Computed values

Crystal  Symmetry  Case  Method  Remark  Result
bare Cu(100)  -  C atom (in C5O5W; bonded to O and W) of reacted W(CO)6 (split into C5O5W (on Cu) and CO (on Cu)), coverage 0.99 per nm²  r2SCAN+rVV10  other products may be lower  C–O bond length 1.14 angstrom; C–W bond length 2.00 angstrom; height above the topmost non-hydrogen atom of the adsorbate-free surface 4.1 angstrom
ordered Hf$_{0.5}$Zr$_{0.5}$O$_2$  Pc  magnesium–carbon complex (MgHf–CO), polar orthorhombic phase, Hf and Zr in alternate (001) planes, charge -2, at a 3-fold site of O, C1 symmetry  r2SCAN  -  C-O bond distance at the defect site 1.518 angstrom; net integrated spin magnetization 0 μ_B
bare Ti(0001) slab  -  C atom (in CO; bonded to O, and to 3 Ti of the surface) of reacted Mo(CO)6 (split into C4MoO4 (on Ti), C (on Ti), O (on Ti) and CO (on Ti)), coverage 0.84 per nm²  r2SCAN+rVV10  other products may be lower  C–O bond length 1.41 angstrom; length of the shortest bond from carbon to surface titanium 2.04 angstrom; longest adsorbate–surface C–Ti bond 2.12 angstrom; height above the topmost non-hydrogen atom of the adsorbate-free surface 1.3 angstrom
clean m-HfO$_2$(-111)  -  C atom (bonded to O and W, and to O of the surface) of intact adsorbed W(CO)6, coverage 0.76 per nm²  r2SCAN+rVV10  -  C–O bond length 1.27 angstrom; C–W bond length 2.20 angstrom; r(C_ads–O_surf) 1.33 angstrom; height above the topmost non-hydrogen atom of the adsorbate-free surface 1.2 angstrom
bare Pt(111) slab  -  C atom (in C12H9Co2O6; bonded to O and Co; one of 2 alike) of reacted dicobalt hexacarbonyl tert-butylacetylene (split into C12H9Co2O6 (on Pt) and H (on Pt)), coverage 0.94 per nm²  r2SCAN+rVV10  other products may be lower  C–O bond length 1.14 angstrom; C–Co bond length 1.73 angstrom; height above the topmost non-hydrogen atom of the adsorbate-free surface 3.9 angstrom
monoclinic zirconium dioxide  P2$_1$/c  lanthanum–carbon complex (LaZr–CO), charge -1, at a 4-fold site of O, C1 symmetry  r2SCAN  -  C-O bond distance at the defect site 1.534 angstrom; net integrated spin magnetization 0 μ_B